According to PBEsol on r2SCAN geometries, Na diffusion by exchange with a vacancy in HfN (space group Fm-3m, No. 225) (at a Hf lattice site with a paired Hf vacancy, rich limits bounded by the pure elements or by spontaneously forming vacancies, no competing compounds included) (remark: the same calculation in r2SCAN missed its lab check; diffusion in real samples may be far faster) has an Ea for diffusion, equilibrium cv, Hf-rich of 6.17 eV and an Ea for diffusion, equilibrium cv, N-rich of 4.27 eV.
At the RPBE on r2SCAN geometries level, Li diffusion by exchange with a vacancy in Mo (space group Im-3m, No. 229) (on the Mo sublattice, in a pair with one Mo vacancy) (remark: the same calculation in r2SCAN missed its lab check on differences between solutes) shows an intrinsic diffusion activation energy (equilibrium vacancies) of 3.97 eV and an activation energy of diffusion at a fixed vacancy concentration of 1.18 eV.